Simulation summary

- SrCeO3 (defect pyrochlore), at equilibrium lattice parameters: PBEsol (remark: not checked against measurements; the defect-pyrochlore cell is probably only metastable; the defect-pyrochlore cell is partly reconstructed; the defect-pyrochlore cell's phonons weren't tested) energy with the perovskite phase taken as zero 313.1 meV per formula unit
- 2H-phase MoSe2 (P63/mmc) with 1.56% As-for-Se substitution (dopant concentration 5.0×10²⁰ cm⁻³), periodically doped bulk layered solid, neutral dopants, cell held at the pristine r2SCAN+rVV10 size and shape, no spin-orbit interaction: r²SCAN on r²SCAN+rVV10 geometries (remark: the same calculation in HSE06 missed its lab check) calculated hole-induced band gap change in the pristine host (jellium model, equal carrier density) 0.007 eV
- clean Al(111), Ti atom (bonded to 4 Cl, and to 4 Al of the surface) of intact adsorbed TiCl4, coverage 0.91 × 10¹⁴ cm⁻²: r²SCAN ΔSCF on r²SCAN+rVV10 geometries (remark: its lab check passed, but had no case like this; its calibration, in a metal, may not carry over; less sure for a transition metal in a compound) Ti 2p3/2 binding energy (referenced to the Fermi level, calibrated to one measured line) 454.82 eV
- SiCl3OC(CH3)(CHC(CH3)(O))* → SiCl2OC(CH3)(CHC(CH3)(O))* + Cl* on Si-terminated CoSi2(111): r²SCAN+rVV10//rev-vdW-DF2 (remark: not checked against measurements; a lower, chelated state may have been missed) reaction energy with each species adsorbed separately -1.03 eV
- amorphous In-Ga oxide (In:Ga = 3:1), O atom (neighbours Ga at 1.82 Å (which has 4 O), Ga at 1.91 Å (5 O), In at 2.15 Å (6 O)), defect-free, quenched sample 4, 1 eV broadening, energy scale calibrated to ZnO's measured peak: LAK with a full core hole on r²SCAN geometries (remark: not checked against measurements; a learned potential made the glass) O K-edge XAS peak cross-section (1st of 2 peaks) 1.11 Mb, O K-edge XAS intensity at the top of peak 2 of 2 (as a cross section) 0.89 Mb
- gaseous Si(CH3)3(N(CH3)2), 10 Pa diluted in 100 Pa N2: unimolecular rate theory on ωB97M(2)//PBE0-D3(BJ) (remark: the same calculation in ωB97M-V missed its lab check on main-group rates; faster routes may be missing) upper bound on the total one-step unimolecular decomposition rate constant, as log10(k/s⁻¹), at 100 °C -30.3, upper bound on the total one-step unimolecular decomposition rate constant, as log10(k/s⁻¹), at 200 °C -19.8, upper bound on the total one-step unimolecular decomposition rate constant, as log10(k/s⁻¹), at 300 °C -12.9, upper bound on the total one-step unimolecular decomposition rate constant, as log10(k/s⁻¹), at 400 °C -8.0, temperature at which the upper bound on the total single-step unimolecular decomposition rate constant reaches 0.01 s⁻¹ 590 °C
- gaseous SnMeCl3, name: trichloro(methyl)tin: B2GP-PLYP-D3(BJ)//ωB97X-D3(BJ) (remark: not checked against measurements) ionization energy without geometry relaxation 11.16 eV, adiabatic ionization potential 10.44 eV, electron affinity (vertical) 0.39 eV, adiabatic electron affinity (AEA) 1.75 eV, VDE of the anion 3.14 eV
- gaseous Al(NH2), name: amidoaluminium: binary-encounter-Bethe (BEB) theory on Hartree-Fock orbitals with an ωB97M-V threshold (remark: not checked against measurements) total ionization cross section at an incident electron energy of 10 eV 0.486 Å², total ionization cross section at an incident electron energy of 12 eV 1.25 Å², total ionization cross section at an incident electron energy of 15 eV 2.28 Å², total ionization cross section at an incident electron energy of 20 eV 3.70 Å², total ionization cross section at an incident electron energy of 30 eV 5.31 Å², total ionization cross section at an incident electron energy of 50 eV 6.24 Å²
- loss of one Br atom from adsorbed Al(CH3)Br2 to the Al/Sc-terminated Al3Sc(111) surface, leaving Al(CH3)Br* and Br*: harmonic transition-state theory on rev-vdW-DF2 (remark: this method missed its lab check on barriers) log10(kf/s⁻¹) at 200 °C 11.2, log10(kf/s⁻¹) at 300 °C 11.4, log10(kf/s⁻¹) at 400 °C 11.5, log10 of the reverse rate coefficient in s⁻¹ per surface site at 300 °C, for unit coverages of the reacting species 9.5, log10 of the reaction probability per gas-surface collision at 300 °C 0.0
- molybdenum phosphide (P-6m2), free-standing 0.76 nm diameter [0001] nanowire, 10 atoms/cell, cell formula Mo5P5: r²SCAN (remark: this method missed its lab check on elements' work functions; magnetic here, unlike the bulk, perhaps spuriously) work function 4.28 eV
- α-cristobalite SiO2(101) with 4.9 single silanols per nm², band of the antisymmetric N-C stretch of CH3 bonded to N (mixed with the rock of CH3 bonded to N; skeletal bend at HfH bonded to five C, N and O; one mode per cell) at the reacting site after the step O-Hf(C5H5)(NMe2)2* → O-HfH(C5H5)(NMe2)* + MeN=CH2 (earlier: HfCp(NMe2)3 binds at O-H and loses NMe2 as HNMe2), 1.6 nm² cell: PBEsol (remark: not checked against measurements; the product may have lower forms; rough, from few k-points) in-plane IR intensity per cell (x + y) 1.5 km/mol
- non-crystalline In-Ga oxide of metal composition In:Ga = 1:1, O atom (bonded to 1 In and 2 Ga; 3.01 Å from the defect) at interstitial H (charge -1; as a hydroxyl; nearest metals Ga at 2.5 Å, In at 2.7 Å, Ga at 2.8 Å, In at 3.1 Å and Ga at 3.3 Å): r²SCAN (remark: not checked against measurements; a learned potential made the glass; it may ionize in a larger cell; metals trap two of the electrons, and in HSE06 such forms are almost never as stable as charge +1; includes a lasting rearrangement of the glass; without the cell's charged background, about 0.2 eV higher per unit of positive charge; with the core hole its sign may differ) O 1s XPS binding energy shift (initial-state approximation) referenced to the mean of all O sites in the defect-free film 0.37 eV, initial-state O 1s core-level binding energy shift relative to the same atom in the defect-free structure 0.02 eV
- a-In–Ga–Zn–O with cation ratio In:Ga:Zn = 3:2:1, In atom (with a share of the trapped electrons; neighbours O at 2.04, 2.21, 2.39 and 2.39 Å; H at 1.89 Å; nearest metal Ga at 2.68 Å; 1.74 Å from the defect) at an O vacancy holding one H (charge -1; as H on metal; the missing O was bonded to 3 In and 1 Ga; nearest metals Ga at 1.6 Å, In at 1.7 Å, In at 2.3 Å, In at 2.5 Å and Ga at 3.7 Å): r²SCAN ΔSCF (remark: not checked against measurements; a learned potential made the glass; it may ionize in a larger cell; metals trap two of the electrons, and in HSE06 such forms are almost never as stable as charge +1; without the cell's charged background, about 0.2 eV higher per unit of positive charge) In 3d binding energy relative to the average for indium in the defect-free film -0.45 eV
- gas-phase dissociation SiMe2(NHtBu) → SiMe(NHtBu) + CH3: B2GP-PLYP-D3(BJ)//ωB97X-D3(BJ) (remark: not checked against measurements) bond cleavage energy at 0 K 1.99 eV
- a-In–Ga–Zn–O with cation ratio In:Ga:Zn = 2:1:1, Ga atom (bonded to 4 O; 3.89 Å from the defect) at an O vacancy holding one H (charge +1; as H on metal; the missing O was bonded to 4 In; nearest metals In at 2.0 Å, In at 2.3 Å, In at 2.5 Å, In at 2.7 Å and In at 3.6 Å): r²SCAN (remark: such values missed their lab check; a learned potential made the glass) gallium-71 quadrupolar coupling C_Q 21.1 MHz, quadrupolar asymmetry 0.07
- β-Ga2O3 film (C2/m phase, (001) orientation, free-standing, 6 cation layers), hkl for a 12.2 × 3.0 × 5.8 Å cell, 2×1 in-plane cell, +2 NH3 per face per 37 Å²: LDA on r²SCAN+rVV10 geometries (remark: not checked against measurements; sensitive to the arrangement of H) magnitude of the vacuum potential step across the slab 0.42 eV
- interstitial hydrogen in amorphous indium gallium oxide (In:Ga = 2:1), site average: HSE06 (relaxed in HSE06) (remark: a learned potential made the glass; not checked against measurements; in r2SCAN it would probably ionise first at some sites) smallest activation energy for an elementary H jump between metal cations, charge state -1 0.80 eV
- nitrogen replacing one host atom in the outermost plane of the rhodium (110) surface, N moves off-site on relaxation: r²SCAN+rVV10 on rescaled rev-vdW-DF2 geometries (remark: the same calculation in rev-vdW-DF2 missed its lab check on pure metals; metastable, as the impurity lies lower away from the site) substitutional impurity formation energy (μ_N set by gaseous NH3 minus 3/2 H2, μ_Rh by bulk solid Rh) 1.40 eV, E_seg (vs. equivalent site 5.2 Å deep, negative when this site is preferred) -2.14 eV
- (100)-oriented anatase TiO2/GeO2 superlattice, 1 and 1 cation planes in turn, stress-free, space group P21/m, the ideal anatase cell's axes, single domain at 0 K and fixed strain: r²SCAN+rVV10 with PBEsol's Born charges and ε∞ (remark: this method missed its lab check) mean out-of-plane relative permittivity over a field sweep of ±1 MV cm⁻¹ 19.9, out-of-plane ΔP at E = 1 MV/cm 1.68 μC cm⁻², energy storage density at 1 MV/cm perpendicular to the layers 0.84 J/cm³
- interstitial O in amorphous In-Zn oxide (In:Zn = 5:1), at a site where it rests at charge 0 as a peroxide ion, with O bonded to In at 2.16 Å, In at 2.24 Å, and O bonded to In at 2.16 Å, In at 2.28 Å: r²SCAN (remark: a learned potential made the glass; not checked against measurements, and a related check on crystals missed; one site in one model; includes a lasting rearrangement of the glass) charge-state transition level (0/-2) referenced to the VBM 0.48 eV
- Ta substituting for Ru at the Σ3 (112)[1-10] symmetric tilt grain boundary in CsCl-type RuAl, solute coverage 1.15 atoms/nm²: r²SCAN + Landauer transport (remark: this method missed its lab check on pure metals' clean boundaries; may not be converged) change in specific resistance relative to the clean grain boundary 0.221 fΩ m², area-specific resistance 0.876 fΩ m², ⟨R⟩, average electron reflection probability 54.4 %, Landauer G/A 0.6208 ×10¹⁵ S/m²
- NiCl2(10-14) with one added NiCl2 unit, reaction Ni* + 2 Cl* + 2 Hhfac(g) → Ni(hfac)2(g) + 2 HCl(g) at the added Ni atom (originally bonded to 4 Cl), 1.44 nm² cell: r²SCAN+rVV10 (remark: this method missed its lab check on which materials etch; a structure isn't fully relaxed; another spin state is close in energy) ΔE_rxn per atom removed (overall reaction) 0.55 eV
- dissociative ionization of gaseous AlH2(SiH3) to AlH2⁺ + SiH3 + 2e⁻ by electron impact: ωB97M-V//ωB97X-D3(BJ) (remark: not checked against measurements) 0 K thermochemical threshold energy 9.98 eV
- elementary step Si2H6* → SiH3SiH2* + H* on the Si termination of tetragonal MoSi2(112) at 19.4 nm⁻² Mo precoverage, surface cell area 1.24 nm²: harmonic transition-state theory on RPBE//rev-vdW-DF2 (remark: an adsorbed state may be short-lived; a pose with a barely broken bond is lower; the surface itself rearranges; the layer rearranges into a lower form than its reference; only an estimate, as no saddle converged) log10 of the reverse rate coefficient in s⁻¹ per surface site at 300 °C, for unit coverages of the reacting species 9.5